Relaxed structures from a DFT study of a vacancy of O at the 180° domain wall on (010) in polar orthorhombic (Pca21) Hf0.5Zr0.5O2

They can include metastable forms and reference structures, such as a clean host or a free molecule. Learned potentials proposed many of the starting structures, and made any amorphous part.

The defect with the wall at one place (Hf44O175Zr44), relaxed in r2SCAN+rVV10:
263
Lattice="5.1317 5.1459 0 -5.1317 5.1459 0 -0.1282 0.0544 54.5146" pbc="T T T"
O -3.848 6.206 0.002
O 1.283 6.206 0.002
Hf 0.054 2.513 1.169
Zr -2.474 5.228 1.192
Zr 2.658 5.228 1.192
Hf 0.053 7.659 1.169
O -0.757 0.801 2.211
O 1.807 1.904 2.171
O -0.757 5.948 2.211
O 1.807 7.05 2.171
O -0.888 3.413 2.716
O -0.888 8.559 2.715
O -3.454 4.439 2.764
O 1.678 4.439 2.765
Zr -2.601 2.745 3.803
Zr 2.531 2.745 3.803
Hf -0.036 5.026 3.821
Hf -0.037 10.172 3.821
O -1.29 1.407 4.772
O -3.872 6.369 4.767
O 1.26 6.369 4.767
O -1.29 6.553 4.772
O 1.265 3.809 5.161
O -1.283 3.964 5.158
O 3.848 3.964 5.158
O 1.265 8.955 5.16
Hf -0.016 2.44 6.112
Zr -2.581 5.329 6.119
Zr 2.551 5.329 6.119
Hf -0.016 7.586 6.112
O -0.717 0.722 7.096
O 1.837 1.946 7.07
O -0.717 5.868 7.096
O 1.837 7.092 7.07
O -0.722 3.296 7.788
O -3.299 4.519 7.814
O 1.833 4.519 7.814
O -0.722 8.441 7.788
Zr -2.587 2.757 8.766
Zr 2.545 2.757 8.766
Hf -0.021 5.011 8.774
Hf -0.022 10.156 8.774
O -1.291 1.386 9.718
O -3.874 6.386 9.715
O 1.258 6.386 9.715
O -1.291 6.532 9.718
O 1.257 3.806 10.122
O -1.292 3.967 10.119
O 3.839 3.967 10.119
O 1.257 8.952 10.122
Hf -0.033 2.446 11.062
Zr -2.597 5.322 11.074
Zr 2.534 5.322 11.074
Hf -0.033 7.592 11.062
O 1.747 1.898 12.073
O -0.815 5.932 12.112
O 4.317 5.932 12.112
O 1.746 7.043 12.074
O -0.737 3.343 12.703
O -3.312 4.483 12.731
O 1.82 4.483 12.732
O -0.737 8.489 12.703
Zr -2.518 2.702 13.7
Zr 2.614 2.701 13.7
Hf 0.035 5.058 13.714
Hf 0.034 10.203 13.714
O -1.202 1.469 14.808
O -3.783 6.295 14.796
O 1.349 6.295 14.796
O -1.202 6.615 14.808
O 1.255 3.662 14.965
O -1.296 4.094 14.973
O 3.836 4.094 14.973
O 1.255 8.808 14.964
Hf -0.062 2.584 16.127
Zr -2.633 5.185 16.125
Zr 2.499 5.185 16.125
Hf -0.062 7.729 16.127
O 1.218 1.541 17.367
O -1.332 3.614 17.375
O -3.917 4.151 17.369
O 1.215 4.151 17.369
O -1.335 6.223 17.377
O 3.796 6.224 17.377
O 1.218 6.687 17.368
O -1.332 8.76 17.375
Hf -0.055 0.035 18.617
Hf -0.055 5.182 18.617
Zr -2.616 7.726 18.619
Zr 2.516 7.726 18.619
O 1.179 3.672 19.771
O -1.373 4.103 19.779
O 3.759 4.103 19.779
O 1.179 8.818 19.771
O -1.467 1.47 19.949
O -4.047 6.297 19.936
O 1.084 6.297 19.937
O -1.467 6.616 19.949
Hf -0.152 2.708 21.03
Zr -2.731 5.063 21.044
Zr 2.4 5.063 21.044
Hf -0.152 7.854 21.03
O -1.94 3.28 22.011
O 3.192 3.28 22.011
O 0.617 4.424 22.039
O 0.617 9.57 22.039
O 0.695 1.835 22.633
O 0.695 6.981 22.634
O -1.866 5.866 22.672
O 3.266 5.866 22.672
Hf -0.084 0.174 23.682
Hf -0.084 5.32 23.682
Zr -2.651 7.588 23.671
Zr 2.481 7.588 23.671
O 1.176 3.799 24.622
O -1.374 3.957 24.619
O 3.758 3.957 24.619
O 1.176 8.946 24.622
O -1.375 1.375 25.031
O -3.958 6.382 25.028
O 1.174 6.382 25.028
O -1.375 6.521 25.031
Hf -0.097 2.756 25.969
Zr -2.663 5.005 25.976
Zr 2.468 5.005 25.976
Hf -0.097 7.902 25.969
O -1.967 3.237 26.918
O 0.587 4.48 26.943
O -1.967 8.383 26.918
O 0.588 9.625 26.944
O 0.594 1.904 27.655
O -1.96 5.811 27.681
O 3.172 5.811 27.68
O 0.593 7.05 27.655
Hf -0.09 0.186 28.634
Hf -0.091 5.332 28.634
Zr -2.656 7.574 28.626
Zr 2.474 7.574 28.625
O 1.18 3.817 29.554
O -1.37 3.938 29.553
O 3.763 3.938 29.551
O 1.181 8.962 29.555
O -1.37 1.365 29.99
O -3.952 6.391 29.987
O 1.18 6.39 29.987
O -1.37 6.509 29.992
Hf -0.092 2.761 30.907
Zr -2.66 4.999 30.916
Zr 2.474 5 30.915
Hf -0.092 7.905 30.911
O -1.968 3.235 31.862
O 0.585 4.482 31.881
O -1.974 8.376 31.851
O 0.579 9.629 31.879
O 0.585 1.909 32.601
O -1.98 5.801 32.634
O 3.163 5.809 32.625
O 0.582 7.055 32.605
Hf -0.094 0.192 33.572
Hf -0.098 5.326 33.575
Zr -2.662 7.577 33.564
Zr 2.474 7.575 33.573
O 1.173 3.813 34.5
O -1.363 3.933 34.509
O 3.763 3.937 34.474
O 1.182 8.971 34.491
O -1.377 1.357 34.934
O -3.967 6.41 34.946
O 1.172 6.38 34.93
O -1.372 6.515 34.927
Zr 2.473 4.988 35.843
Hf -0.089 7.907 35.836
Hf -0.096 2.74 35.873
Zr -2.669 5.024 35.87
O -1.985 3.236 36.778
O -1.961 8.37 36.767
O 0.564 9.669 36.803
O 0.611 4.404 36.861
O 0.598 7.05 37.518
O -1.94 5.808 37.566
O 3.149 5.787 37.563
Hf -0.106 0.2 38.488
Hf -0.069 5.347 38.518
Zr -2.638 7.579 38.487
Zr 2.513 7.574 38.499
O 1.195 3.819 39.423
O 3.778 3.949 39.416
O -1.356 3.954 39.422
O 1.198 8.967 39.407
O -3.949 6.4 39.766
O -1.36 1.362 39.877
O 1.198 6.4 39.857
O -1.355 6.516 39.87
Hf -0.083 2.773 40.758
Zr -2.656 5.014 40.768
Zr 2.488 5 40.786
Hf -0.07 7.918 40.765
O -1.959 3.249 41.715
O -4.537 4.5 41.731
O 0.597 4.489 41.744
O -1.948 8.389 41.721
O 0.614 1.907 42.435
O -1.961 5.812 42.488
O 3.172 5.816 42.495
O 0.595 7.068 42.464
Hf -0.081 0.198 43.432
Hf -0.083 5.344 43.433
Zr -2.644 7.58 43.425
Zr 2.484 7.585 43.425
O 1.19 3.825 44.352
O -1.359 3.949 44.354
O 3.775 3.948 44.354
O 1.19 8.975 44.353
O -1.356 1.378 44.789
O -3.943 6.4 44.782
O 1.191 6.4 44.788
O -1.359 6.522 44.792
Hf -0.079 2.77 45.709
Zr -2.647 5.012 45.716
Zr 2.486 5.011 45.714
Hf -0.08 7.915 45.708
O -1.947 3.251 46.664
O -4.523 4.485 46.689
O 0.609 4.485 46.69
O -1.946 8.396 46.665
O 0.598 1.913 47.396
O -1.957 5.821 47.422
O 3.175 5.822 47.42
O 0.596 7.06 47.397
Hf -0.093 0.19 48.372
Hf -0.093 5.336 48.372
Zr -2.66 7.589 48.365
Zr 2.471 7.589 48.365
O 1.176 3.813 49.322
O -1.372 3.962 49.32
O 3.76 3.962 49.32
O 1.176 8.96 49.322
O -1.369 1.402 49.719
O -3.951 6.371 49.715
O 1.181 6.371 49.715
O -1.369 6.548 49.719
Hf -0.075 2.751 50.66
Zr -2.642 5.028 50.678
Zr 2.49 5.028 50.678
Hf -0.075 7.897 50.66
O -1.803 3.327 51.709
O -1.803 8.473 51.709
O -4.37 4.372 51.757
O 0.762 4.372 51.757
O 0.634 1.837 52.28
O -1.928 5.864 52.318
O 3.203 5.864 52.318
O 0.634 6.983 52.28
Hf -0.165 0.118 53.314
Hf -0.165 5.263 53.314
Zr -2.769 7.69 53.292
Zr 2.363 7.69 53.292
O -1.394 1.568 54.484
O 1.153 3.785 54.492
O -1.394 4.043 54.502
O 3.738 4.043 54.502
O -1.394 6.714 54.484
O 1.153 8.931 54.492

The defect with the wall at one place (Hf44O175Zr44), relaxed in r2SCAN+rVV10:
263
Lattice="5.1317 5.1459 0 -5.1317 5.1459 0 -0.1282 0.0544 54.5146" pbc="T T T"
O 1.236 3.733 -0.005
O -1.31 3.988 0.007
O 3.821 3.988 0.007
O -3.894 6.207 0.018
O 1.238 6.207 0.018
O 1.236 8.879 -0.005
Hf 0.009 2.513 1.186
Zr -2.518 5.231 1.208
Zr 2.614 5.231 1.209
Hf 0.009 7.659 1.186
O -0.792 0.795 2.222
O 1.771 1.913 2.183
O -0.792 5.941 2.222
O 1.771 7.058 2.183
O -0.919 3.407 2.742
O -0.919 8.553 2.742
O -3.487 4.448 2.79
O 1.646 4.449 2.79
Zr -2.646 2.749 3.822
Zr 2.486 2.749 3.823
Hf -0.081 5.027 3.841
Hf -0.081 10.173 3.841
O -1.336 1.407 4.786
O -3.917 6.376 4.782
O 1.214 6.376 4.782
O -1.336 6.553 4.787
O 1.217 3.816 5.181
O -1.331 3.965 5.178
O 3.8 3.964 5.178
O 1.217 8.963 5.181
Hf -0.062 2.442 6.129
Zr -2.627 5.335 6.136
Zr 2.505 5.335 6.136
Hf -0.062 7.588 6.13
O 1.801 1.957 7.08
O -0.753 5.866 7.106
O 4.38 5.865 7.105
O 1.803 7.104 7.079
O -0.763 3.295 7.811
O -3.341 4.529 7.837
O 1.791 4.529 7.837
O -0.762 8.442 7.812
Zr -2.64 2.769 8.785
Zr 2.492 2.769 8.784
Hf -0.075 5.011 8.795
Hf -0.074 10.157 8.794
O 1.207 1.258 9.716
O -1.345 1.38 9.713
O 1.204 6.404 9.711
O -1.347 6.528 9.715
O -1.347 3.953 10.144
O 3.786 3.952 10.146
O 1.206 3.829 10.152
O 1.205 8.979 10.152
Hf -0.075 2.434 11.069
Zr -2.638 5.343 11.078
Zr 2.494 5.343 11.078
Hf -0.073 7.584 11.069
O 1.79 1.954 12.039
O -0.747 5.858 12.032
O 4.387 5.854 12.036
O 1.805 7.112 12.013
O -0.761 3.286 12.754
O -3.325 4.548 12.798
O 1.804 4.531 12.786
O -0.748 8.436 12.763
Zr -2.651 2.773 13.73
Zr 2.495 2.769 13.739
Hf -0.077 4.999 13.723
Hf -0.067 10.157 13.739
O -1.351 1.375 14.634
O 1.198 6.4 14.642
O -1.345 6.509 14.629
O 1.203 1.26 14.728
O 1.2 3.823 15.087
O -1.345 3.948 15.083
O 3.783 3.957 15.076
O 1.194 8.969 15.094
Hf -0.089 2.435 15.998
Zr -2.625 5.348 16.024
Zr 2.482 5.343 15.994
Hf -0.099 7.571 15.994
O -0.73 5.833 16.968
O 4.371 5.851 16.957
O 1.801 7.094 16.955
O -0.744 3.261 17.706
O 1.791 4.453 17.674
O -3.307 4.564 17.725
O -0.732 8.419 17.693
Zr 2.495 2.727 18.614
Hf -0.066 10.159 18.644
Zr -2.636 2.759 18.658
Hf -0.065 4.985 18.666
O -1.34 1.371 19.575
O -3.914 6.407 19.55
O 1.217 6.381 19.567
O -1.337 6.506 19.573
O 1.215 3.811 20.003
O -1.341 3.941 20.02
O 3.789 3.939 19.989
O 1.207 8.968 20.012
Hf -0.067 2.428 20.928
Zr -2.636 5.333 20.937
Zr 2.503 5.316 20.932
Hf -0.071 7.57 20.921
O 1.797 1.942 21.88
O 4.387 5.847 21.898
O -0.756 5.853 21.907
O 1.801 7.088 21.876
O -0.744 3.274 22.619
O -3.321 4.518 22.642
O 1.806 4.517 22.641
O -0.751 8.425 22.609
Zr -2.628 2.748 23.58
Zr 2.505 2.75 23.585
Hf -0.061 4.999 23.591
Hf -0.06 10.144 23.589
O -1.332 1.372 24.529
O -3.915 6.38 24.528
O 1.216 6.379 24.528
O -1.332 6.52 24.532
O 1.216 3.798 24.941
O -1.334 3.956 24.937
O 3.798 3.956 24.935
O 1.215 8.944 24.939
Hf -0.075 2.436 25.876
Zr -2.639 5.314 25.887
Zr 2.494 5.314 25.888
Hf -0.074 7.582 25.877
O 1.707 1.89 26.887
O -0.854 5.921 26.926
O 4.278 5.921 26.925
O 1.708 7.036 26.886
O -0.773 3.332 27.519
O -3.35 4.475 27.547
O 1.782 4.476 27.547
O -0.774 8.479 27.519
Zr -2.558 2.694 28.514
Zr 2.573 2.694 28.514
Hf -0.004 5.049 28.529
Hf -0.004 10.196 28.529
O -1.241 1.462 29.623
O -3.822 6.288 29.609
O 1.31 6.288 29.609
O -1.241 6.608 29.623
O 1.216 3.655 29.78
O -1.336 4.087 29.787
O 3.796 4.087 29.787
O 1.216 8.801 29.78
Hf -0.103 2.579 30.942
Zr -2.671 5.18 30.939
Zr 2.46 5.18 30.939
Hf -0.103 7.725 30.942
O 1.179 1.538 32.181
O -1.374 3.611 32.188
O -3.959 4.148 32.183
O 1.173 4.147 32.183
O -1.375 6.22 32.192
O 3.757 6.22 32.191
O 1.179 6.684 32.181
O -1.374 8.756 32.188
Hf -0.094 5.18 33.431
Hf 5.038 5.18 33.431
Zr -2.657 7.724 33.434
Zr 2.475 7.724 33.434
O 1.141 3.671 34.586
O -1.412 4.103 34.592
O 3.72 4.103 34.593
O 1.141 8.818 34.586
O -4.086 6.296 34.749
O 1.045 6.296 34.75
O -1.506 1.47 34.764
O -1.506 6.616 34.764
Hf -0.191 2.709 35.844
Hf -0.191 7.855 35.844
Zr -2.769 5.064 35.858
Zr 2.362 5.064 35.858
O -1.977 3.283 36.826
O -1.977 8.429 36.826
O 0.578 4.426 36.853
O 0.578 9.572 36.853
O 0.658 1.837 37.447
O 0.658 6.983 37.447
O -1.904 5.869 37.486
O 3.228 5.869 37.486
Hf -0.122 0.176 38.496
Hf -0.122 5.322 38.496
Zr -2.689 7.59 38.485
Zr 2.443 7.59 38.486
O 1.138 3.802 39.436
O -1.412 3.96 39.433
O 3.72 3.96 39.433
O 1.138 8.948 39.436
O -1.412 1.379 39.845
O -3.996 6.385 39.842
O 1.136 6.385 39.842
O -1.412 6.525 39.845
Hf -0.135 2.76 40.783
Zr -2.701 5.009 40.791
Zr 2.431 5.009 40.791
Hf -0.135 7.906 40.783
O -2.003 3.241 41.733
O -2.002 8.388 41.734
O 0.551 4.483 41.759
O 0.552 9.628 41.759
O 0.558 1.908 42.469
O -1.997 5.816 42.494
O 3.135 5.816 42.494
O 0.558 7.054 42.469
Hf -0.128 0.191 43.448
Hf -0.128 5.336 43.448
Zr -2.694 7.579 43.44
Zr 2.437 7.579 43.44
O 1.142 3.821 44.371
O -1.408 3.945 44.369
O 3.724 3.945 44.369
O 1.142 8.967 44.371
O -1.407 1.373 44.803
O -3.989 6.393 44.801
O 1.142 6.393 44.801
O -1.407 6.519 44.803
Hf -0.128 2.764 45.725
Zr -2.695 5.007 45.733
Zr 2.437 5.007 45.733
Hf -0.128 7.91 45.725
O -1.994 3.246 46.681
O 0.561 4.48 46.706
O -1.993 8.392 46.681
O 0.561 9.626 46.707
O 0.551 1.909 47.412
O -2.003 5.818 47.437
O 3.129 5.819 47.437
O 0.551 7.055 47.411
Hf -0.14 0.187 48.389
Hf -0.14 5.333 48.389
Zr -2.707 7.586 48.382
Zr 2.425 7.586 48.382
O 1.128 3.81 49.339
O -1.42 3.959 49.337
O 3.712 3.959 49.337
O 1.128 8.956 49.339
O -1.416 1.399 49.735
O -3.998 6.368 49.731
O 1.134 6.367 49.731
O -1.416 6.545 49.735
Hf -0.121 2.748 50.678
Zr -2.688 5.026 50.696
Zr 2.443 5.026 50.696
Hf -0.121 7.894 50.678
O -1.847 3.326 51.727
O -1.847 8.472 51.727
O -4.414 4.368 51.775
O 0.717 4.368 51.776
O 0.592 1.833 52.295
O -1.972 5.863 52.334
O 3.159 5.862 52.335
O 0.592 6.979 52.295
Zr 2.317 2.544 53.31
Hf -0.21 5.262 53.332
Hf 4.921 5.262 53.332
Zr 2.317 7.69 53.31
O -1.439 1.568 54.499
O -1.439 6.714 54.499

The defect with the wall at one place (Hf44O175Zr44), relaxed in r2SCAN+rVV10:
263
Lattice="5.1317 5.1459 0 -5.1317 5.1459 0 -0.1282 0.0544 54.5146" pbc="T T T"
O -1.269 3.984 -0.005
O 3.862 3.984 -0.005
O -3.854 6.203 0.007
O 1.278 6.203 0.007
Hf 0.049 2.508 1.174
Zr -2.479 5.226 1.196
Zr 2.653 5.226 1.196
Hf 0.049 7.654 1.174
O -0.754 0.791 2.212
O 1.809 1.905 2.173
O -0.754 5.937 2.212
O 1.809 7.051 2.173
O -0.88 3.402 2.73
O -0.88 8.548 2.729
O -3.447 4.441 2.777
O 1.685 4.441 2.777
Zr -2.604 2.742 3.81
Zr 2.527 2.742 3.81
Hf -0.04 5.022 3.827
Hf -0.04 10.168 3.827
O -1.294 1.402 4.777
O -3.876 6.368 4.772
O 1.255 6.368 4.772
O -1.294 6.548 4.777
O 1.259 3.808 5.168
O -1.289 3.96 5.165
O 3.842 3.96 5.165
O 1.259 8.954 5.168
Hf -0.021 2.437 6.117
Zr -2.586 5.327 6.124
Zr 2.546 5.327 6.124
Hf -0.021 7.583 6.117
O -0.722 0.72 7.101
O 1.832 1.944 7.076
O -0.722 5.866 7.101
O 1.833 7.091 7.076
O -0.725 3.293 7.795
O -3.302 4.517 7.82
O 1.83 4.517 7.819
O -0.725 8.439 7.794
Zr -2.59 2.756 8.771
Zr 2.542 2.756 8.771
Hf -0.025 5.009 8.779
Hf -0.025 10.155 8.779
O -1.294 1.384 9.723
O -3.877 6.385 9.721
O 1.255 6.385 9.72
O -1.294 6.53 9.723
O 1.254 3.804 10.128
O -1.295 3.965 10.125
O 3.836 3.966 10.125
O 1.254 8.951 10.128
Hf -0.035 2.444 11.067
Zr -2.6 5.322 11.078
Zr 2.531 5.321 11.078
Hf -0.036 7.59 11.066
O 1.745 1.897 12.08
O -0.815 5.929 12.116
O 4.315 5.93 12.117
O 1.745 7.043 12.077
O -0.737 3.341 12.709
O -3.312 4.484 12.738
O 1.818 4.483 12.738
O -0.738 8.487 12.708
Zr -2.52 2.701 13.703
Zr 2.613 2.703 13.706
Hf 0.032 5.056 13.719
Hf 0.033 10.201 13.719
O -1.204 1.468 14.811
O -3.787 6.296 14.804
O 1.347 6.294 14.799
O -1.203 6.613 14.81
O 1.255 3.663 14.974
O -1.296 4.09 14.98
O 3.834 4.093 14.978
O 1.255 8.808 14.968
Hf -0.061 2.577 16.129
Zr -2.631 5.186 16.127
Zr 2.497 5.187 16.13
Hf -0.057 7.723 16.132
O 1.219 1.539 17.377
O -1.324 3.615 17.384
O 1.226 4.147 17.385
O -3.912 4.152 17.371
O -1.33 6.223 17.375
O 3.803 6.225 17.375
O 1.228 6.689 17.369
O -1.325 8.761 17.378
Hf -0.056 0.031 18.612
Zr 2.515 2.588 18.617
Hf -0.068 5.163 18.623
Zr 2.525 7.727 18.627
O 1.176 3.65 19.793
O -1.361 4.098 19.798
O 3.759 4.106 19.776
O 1.181 8.81 19.774
O 1.072 6.272 19.94
O -1.472 6.622 19.942
O 1.058 1.147 19.957
O -1.477 1.469 19.951
Zr 2.399 5.055 21.04
Hf -0.145 7.839 21.019
Hf -0.134 2.66 21.063
Zr -2.741 5.078 21.06
O -1.91 3.29 22.021
O -1.897 8.433 22.005
O 0.631 9.585 22.043
O 0.678 4.309 22.109
O 3.322 5.884 22.629
O 0.749 6.935 22.587
O -1.823 5.881 22.657
Zr -2.665 7.586 23.63
Hf -0.091 0.168 23.665
Hf -0.072 5.32 23.685
Zr 2.507 7.586 23.664
O 1.177 3.786 24.634
O -1.371 3.971 24.616
O 3.757 3.973 24.611
O 1.184 8.929 24.608
O -3.96 6.375 24.938
O -1.379 1.375 25.028
O 1.177 6.375 25.012
O -1.377 6.53 25.018
Hf -0.1 2.76 25.951
Zr -2.667 5.017 25.957
Zr 2.472 5 25.971
Hf -0.095 7.904 25.95
O -1.96 3.25 26.907
O 0.593 4.477 26.939
O -1.949 8.391 26.915
O 0.593 9.634 26.921
O 0.623 1.894 27.614
O 0.605 7.055 27.637
O -1.95 5.816 27.663
O 3.182 5.82 27.668
Hf -0.084 0.19 28.616
Hf -0.085 5.339 28.619
Zr -2.648 7.577 28.611
Zr 2.48 7.581 28.609
O 1.186 3.82 29.54
O -1.364 3.946 29.538
O 3.77 3.946 29.539
O 1.185 8.969 29.538
O -1.362 1.372 29.974
O -3.948 6.396 29.968
O 1.186 6.397 29.974
O -1.365 6.517 29.977
Hf -0.087 2.767 30.894
Zr -2.653 5.006 30.901
Zr 2.48 5.006 30.9
Hf -0.086 7.913 30.894
O -1.966 3.239 31.84
O -1.965 8.385 31.841
O 0.59 4.49 31.866
O 0.59 9.636 31.865
O 0.591 1.916 32.587
O -1.964 5.812 32.613
O 3.168 5.813 32.612
O 0.589 7.063 32.589
Hf -0.086 0.194 33.56
Hf -0.086 5.34 33.56
Zr -2.652 7.578 33.552
Zr 2.48 7.578 33.552
O 1.186 3.825 34.479
O -1.363 3.943 34.476
O 3.768 3.943 34.476
O 1.186 8.971 34.479
O -1.364 1.37 34.917
O -3.946 6.398 34.915
O 1.186 6.398 34.915
O -1.364 6.516 34.918
Hf -0.086 2.767 35.833
Zr -2.652 5.005 35.841
Zr 2.48 5.005 35.841
Hf -0.086 7.913 35.833
O -1.966 3.238 36.779
O 0.588 4.49 36.805
O -1.966 8.384 36.78
O 0.588 9.636 36.805
O 0.587 1.917 37.529
O 0.587 7.063 37.529
O -1.967 5.811 37.554
O 3.165 5.811 37.554
Hf -0.087 0.194 38.5
Hf -0.087 5.34 38.5
Zr -2.653 7.578 38.492
Zr 2.479 7.578 38.492
O 1.185 3.825 39.419
O -1.364 3.942 39.416
O 3.768 3.942 39.416
O 1.185 8.971 39.419
O -1.364 1.369 39.858
O -3.946 6.398 39.855
O 1.185 6.398 39.855
O -1.364 6.515 39.858
Hf -0.087 2.767 40.773
Zr -2.653 5.005 40.781
Zr 2.479 5.005 40.781
Hf -0.087 7.913 40.773
O -1.966 3.239 41.721
O 0.588 4.489 41.746
O -1.966 8.385 41.721
O 0.588 9.635 41.746
O 0.587 1.916 42.468
O -1.967 5.811 42.494
O 3.165 5.811 42.494
O 0.587 7.062 42.468
Hf -0.089 0.193 43.44
Hf -0.089 5.339 43.44
Zr -2.655 7.579 43.432
Zr 2.477 7.579 43.432
O 1.184 3.823 44.361
O -1.366 3.944 44.359
O 3.765 3.944 44.359
O 1.183 8.969 44.361
O -1.366 1.372 44.797
O -3.948 6.395 44.794
O 1.183 6.395 44.794
O -1.366 6.518 44.797
Hf -0.087 2.765 45.715
Zr -2.653 5.007 45.723
Zr 2.478 5.007 45.723
Hf -0.087 7.911 45.715
O -1.953 3.246 46.672
O -4.53 4.48 46.697
O 0.601 4.48 46.697
O -1.953 8.392 46.671
O 0.59 1.909 47.403
O -1.964 5.817 47.428
O 3.168 5.817 47.428
O 0.59 7.055 47.403
Hf -0.1 0.186 48.378
Hf -0.1 5.332 48.378
Zr -2.666 7.585 48.372
Zr 2.465 7.585 48.372
O 1.17 3.81 49.329
O -1.378 3.958 49.327
O 3.753 3.958 49.327
O 1.17 8.956 49.329
O -1.376 1.398 49.726
O -3.958 6.367 49.721
O 1.174 6.367 49.721
O -1.375 6.544 49.726
Hf -0.08 2.747 50.667
Zr -2.647 5.024 50.684
Zr 2.484 5.024 50.684
Hf -0.08 7.893 50.667
O -1.807 3.325 51.717
O -1.807 8.471 51.717
O -4.373 4.367 51.765
O 0.758 4.367 51.765
O 0.631 1.832 52.285
O -1.933 5.861 52.324
O 3.199 5.861 52.324
O 0.631 6.978 52.285
Hf -0.171 0.114 53.32
Hf -0.171 5.26 53.32
Zr -2.774 7.687 53.298
Zr 2.357 7.687 53.298
O -1.4 1.564 54.489
O 1.149 3.783 54.5
O -1.4 6.71 54.489
O 1.149 8.929 54.5
